Calculated properties

the tungsten aluminum oxide WAlO4 (Cmmm, no. 65) was studied in PET-OMAD-S (machine-learned potential) (remark: without LO-TO splitting), where its top zone-centre optical mode equals 865 cm⁻¹.